Computed values

Rb2AsOF5 (I4mm) by DFT-PBEsol (remark: doubtful) → mh* (harmonic average over directions) 3.850 m_0
BaSnPbTe3 (C2/m) by BLYP → mh* (harmonic average over directions) 0.276 m_0
SrZn2F6 (P-31m) by HISS (remark: doubtful) → mh* (harmonic average over directions) 4.565 m_0
SrPbScBiO6 (R3) by DFT-r2SCAN → mh* (harmonic average over directions) 1.703 m_0, Voigt–Reuss–Hill shear modulus 49.40 GPa, Hill-averaged Young's modulus 131.4 GPa, Γ-point frequency of the computational cell's topmost phonon branch 697.1 cm⁻¹, Poisson's ratio (Hill) 0.330, aggregate compressional wave velocity VP 5.067 km s⁻¹
Mg3ZnSe4 (I-42m) by DFT-HSE06 → mh* (harmonic average over directions) 0.467 m_0
LaLu3W6O24 (P1) by DFT-PBEsol → mh* (harmonic average over directions) 4.197 m_0, median optical transition energy E_med 7.625 eV, energy relative to the composition-weighted average of La2W3O12 and Lu2W3O12 in their C2/c forms 6.681 meV atom⁻¹
GaAl4N5 (I4/m) by DFT-r2SCAN (remark: doubtful) → mh* (harmonic average over directions) 0.585 m_0
CsLaPbF6 (P321) by vdW-DF-cx (remark: doubtful) → mh* (harmonic average over directions) 4.088 m_0
rhombohedral Bi2Te3 (R-3m), sheet, 2 layers by r²SCAN+D3(BJ) → mh* (harmonic average over directions) 4.813 m_0
Fr5HF4 (I4/m) by DFT-PBEsol → mh* (harmonic average over directions) 1.270 m_0, Voigt–Reuss–Hill shear modulus 9.53 GPa, Hill-averaged Young's modulus 24.77 GPa, stiffness matrix element C11 38.27 GPa, stiffness matrix element C12 13.57 GPa
MgPb4Se5 (C2/m) by DFT-r2SCAN → mh* (harmonic average over directions) 0.195 m_0
NiC4N2H8O4 (C2/m), 2D sheet, number of layers: 1 by DFT-HSE06 → mh* (harmonic average over directions) 0.963 m_0, largest atomic spin magnetic moment 1.732 Bohr magnetons
TaPtIn (F-43m) by r²SCAN+SOC (remark: doubtful) → mh* (harmonic average over directions) 1.405 m_0
HfSeHBr (R3m), 2D sheet, 2-layer slab by r²SCAN+SOC → mh* (harmonic average over directions) 0.522 m_0
ZrTiPt2Si2 (R3m) by DFT-PBEsol → mh* (harmonic average over directions) 0.623 m_0, Voigt–Reuss–Hill shear modulus 69.62 GPa, Hill-averaged Young's modulus 184.1 GPa, stiffness matrix element C11 277.0 GPa, stiffness matrix element C12 124.0 GPa
KLi2LuSb2 (C2/m) by MS1 → mh* (harmonic average over directions) 0.401 m_0
Cs3AlGa2Bi3H3 (R3) by HLE17 (remark: doubtful: the gap is so narrow that the bands may be inverted) → mh* (harmonic average over directions) 0.057 m_0
Ag2GeS2Te (Cmc21) by DFT-PBEsol → mh* (harmonic average over directions) 0.128 m_0
Sn2SiTeSe2S (Cm) by DFT-PBEsol → mh* (harmonic average over directions) 0.195 m_0
MgS (Cm) by MS1 → mh* (harmonic average over directions) 0.838 m_0
Cs3RbMg4P4 (I4mm) by DFT-r2SCAN (remark: doubtful) → mh* (harmonic average over directions) 0.862 m_0
In2TeS (Ima2) by r²SCAN-L (remark: doubtful: the gap is so narrow that the bands may be inverted) → mh* (harmonic average over directions) 0.338 m_0
Ba2Sr2SeTe3 (Cmmm) by LAK → mh* (harmonic average over directions) 0.520 m_0, energy relative to the composition-weighted average of Ba4SeTe3 and Sr4SeTe3 in their Cmmm forms 18.04 meV atom⁻¹
Sc2VAsO8 (I-4m2) by DFT-r2SCAN (remark: doubtful: two programs disagree under PBEsol) → mh* (harmonic average over directions) 3.555 m_0
Cs2KNa3I6 (Cm) by DFT-PBEsol → mh* (harmonic average over directions) 0.978 m_0, energy relative to the composition-weighted average of CsK2I3 and CsNa2I3 in their P-3m1 forms 5.074 meV atom⁻¹
CdMn2Br6 (C2/m) by N12 (remark: doubtful) → mh* (harmonic average over directions) 2.091 m_0
MgCd3Zn2Te3Se3 (Cm) by DFT-PBEsol → mh* (harmonic average over directions) 0.228 m_0, energy relative to the composition-weighted average of MgCd3Zn2Se6 and MgCd3Zn2Te6 in their Cm forms 14.07 meV atom⁻¹
In2Al2PSbAs2 (Cmm2) by DFT (LDA) → mh* (harmonic average over directions) 0.121 m_0
SbSeCl (R-3m), 2D sheet, 5-layer slab by DFT (LDA) → mh* (harmonic average over directions) 6.665 m_0
TaSbO5 (Pmc21) by LAK → mh* (harmonic average over directions) 2.118 m_0
FrScSe2 (P63/mmc) by r²SCAN+D3(BJ)+SOC → mh* (harmonic average over directions) 0.462 m_0
Ca3SbBr3 (Pm-3m) by DFT-PBEsol → mh* (harmonic average over directions) 0.305 m_0, Voigt–Reuss–Hill shear modulus 20.71 GPa, Hill-averaged Young's modulus 51.38 GPa, stiffness matrix element C11 79.42 GPa, stiffness matrix element C12 9.81 GPa, stiffness matrix element C44 14.42 GPa